DFT results

According to r²SCAN, Ti-doped antipolar orthorhombic Pbca ZrO2 with 6.25% of the cation sites occupied by Ti (film constrained in plane to the (111) net of the polar phase, biaxially strained by +1%, own lowest-energy orientation, alloy modeled by one Zr30Ti2O64 SQS) (remark: not checked against measurements) has an energy relative to the polar Pca21 film of 8.0 meV per formula unit.
At the LDA level, monoclinic (P21/c) Hf0.5Zr0.5O2 with Mg on 3.12% of the cation sites and compensating vacancies on 1.56% of the O sites (clamped to the polar phase's (001) plane at 0% biaxial strain, in its own lowest orientation, one quasi-random Zr16Hf15MgO63 cell) (remark: not checked against measurements) shows an energy relative to the polar Pca21 film of -37.0 meV per formula unit.
At the r²SCAN level, the polar Pca2₁ phase of Hf0.5Zr0.5O2 with 6.25 cat.% Ti (film constrained in plane to the (111) net of the polar phase, biaxially strained by -1%, own lowest-energy orientation, alloy modeled by one Hf15Zr15Ti2O64 SQS) (remark: not checked against measurements) shows an energy relative to the polar Pca21 film of 0.0 meV per formula unit.
At the HSE06 on r2SCAN+rVV10 geometries level, Hf0.5Zr0.5O2 in the polar orthorhombic Pca2_1 phase (film constrained in plane to the (111) net of the polar phase, biaxially strained by +1%, own lowest-energy orientation, alloy modeled by one Hf16Zr16O64 SQS) (remark: not checked against measurements) shows an energy relative to the polar Pca21 film of 0.0 meV per formula unit.